Si2H6* ⟶ SiH3SiH2* + H* on a 5.1 nm⁻² F-precovered, Si-terminated PtSi(011) surface (b < a < c), surface cell area 1.58 nm² by r²SCAN+rVV10//rev-vdW-DF2 (remark: not checked against measurements; it may split as it lands) => ΔE_rxn (species adsorbed separately) -0.01 eV
reaction HfCpCl* → HfCl* + (Cp)* on Si-terminated HfSi(210) (axes b < c < a) by r²SCAN+rVV10//rev-vdW-DF2 (remark: this method puts whole depositions too far uphill) => ΔE_rxn (species adsorbed separately) 1.76 eV
hydroxylated α-Al2O3(0001), with 15.3 bridging OH per nm², reaction O-H* + (O)2AlMe* → (O)3Al* + CH4 (later ligand exchange; following O-H* + AlMe3 → O-AlMe2* + CH4 and then O-H* + O-AlMe2* → (O)2AlMe* + CH4; the grafted Al is bonded to two O and one OH of the surface), 1.37 nm² cell by r²SCAN+rVV10 (remark: not checked against measurements) => energy change of reaction, final state = separated products 0.15 eV, reaction energy to separated products at the most favorable site found -0.01 eV, reaction energy, final state = products on the surface before desorption -0.07 eV, E_des of the gaseous product 0.21 eV
SiCl3I* → SiCl2I* + Cl* on the Si/Ti-terminated C54-TiSi2(131) surface (lattice parameters a < b < c) by rev-vdW-DF2 (remark: not checked against measurements; an adsorbate has partly split) => ΔE_rxn (species adsorbed separately) -1.46 eV
a-Si3N4 with 4.3 NH2/nm² and 4.3 NH/nm², etch step (*N)SiF3 + HF(g) + NH3(g) → *NH + NH3(g) + SiF4(g) (HF breaking the last Si-N back bond, with NH3 as the proton's relay; once the site has reacted with 2 HF), at the Si atom initially coordinated to three F at 1.58, 1.58 and 1.58 Å and one N at 1.67 Å, breaking the 1.67 Å bond, 1.16 nm² supercell by rev-vdW-DF2//r²SCAN+rVV10 (remark: not checked against measurements; its edge-sharing tetrahedra may be unusually reactive; one patch of a glass that a learned potential made; one site of one small amorphous model; the surface is metastable, as it has a lower form) => net energy change from isolated reactants to isolated products -0.11 eV, energy change on forming the adsorbed products from the separated reactants -0.74 eV, total desorption energy of the two gaseous products 0.64 eV
reaction ZrCp2Cl* → ZrCp2* + Cl* on Si-terminated ZrSi2(021) (axes c < a < b) by optB88-vdW//rev-vdW-DF2 (remark: this method puts whole depositions too far uphill) => ΔE_rxn (species adsorbed separately) -0.32 eV
the reaction ZrHI3* → ZrI3* + H* on Al-terminated D023-ZrAl3(110) by optB88-vdW//rev-vdW-DF2 (remark: this method puts whole depositions too far uphill) => ΔE_rxn (species adsorbed separately) 0.47 eV
reaction Al(iPr-amd)I* → AlI* + iPr-amd* on Al/Cu-terminated η2-CuAl(001) (axes b < c < a), iPr-amd: N,N'-diisopropylacetamidinate by r²SCAN+rVV10//rev-vdW-DF2 (remark: this method puts whole depositions too far uphill) => ΔE_rxn (species adsorbed separately) 0.38 eV
bond-scission step CH3C(O)2CHC(CH3)O(a) → acac(a) + O(a) on the Rh(100) slab, acac: acetylacetonate by RPBE//rev-vdW-DF2 (remark: not checked against measurements) => ΔE_rxn (species adsorbed separately) -0.61 eV
reaction Ta(HN(CH3)2)(N(CH3)2)2(NH)* → Ta(N(CH3)2)2(NH)* + HN(CH3)2* on N-terminated ε-TaN(10-11) by optB88-vdW//rev-vdW-DF2 (remark: this method puts whole depositions too far uphill) => ΔE_rxn (species adsorbed separately) -1.10 eV
the reaction Al(EtCp)Cl2* → AlCl2* + (EtCp)* on Al-terminated NiAl(100) by rev-vdW-DF2 (remark: this method puts whole depositions too far uphill; an adsorbate's ring lies on the surface, and has nearly left its metal) => ΔE_rxn (species adsorbed separately) -0.43 eV
CF3C(O)CC(CF3)O* dissociation into CC(CF3)O* and CF3CO* on Ir(100) by optB88-vdW//rev-vdW-DF2 (remark: not checked against measurements) => ΔE_rxn (species adsorbed separately) -0.19 eV